Computed values

Calculations on Zr3S5Se (Cm) with r²SCAN+rVV10 (remark: doubtful: it includes the strain energy of another functional's geometry) yield a ΔHf of -1.81 eV/atom. With SevenNet-l3i5+D3(BJ) (machine-learned potential), we obtain for RbGaSbH (P3m1, no. 156) a ΔHf of -0.35 eV/atom. Calculations on the lutetium lanthanum carbide LuLaC2 (R-3m, no. 166) with r²SCAN yield a ΔHf of 0.04 eV/atom. With LDA, we obtain for In2GaPSb2 (P3m1, no. 156) (remark: doubtful: it includes the strain energy of another functional's geometry) a ΔHf of -0.09 eV/atom.